clean MgO(100), F atom (in C4F5; bonded to C; F-C 1.31 Å; one of 2 alike) of reacted hexafluorobutadiene (split into C4F5 (on Mg and O) and F (on Mg)), areal coverage of 0.71 per square nanometer
functional: r2SCAN+rVV10
remark: other products may be lower
height above the topmost non-hydrogen atom of the adsorbate-free surface: 5.5 angstrom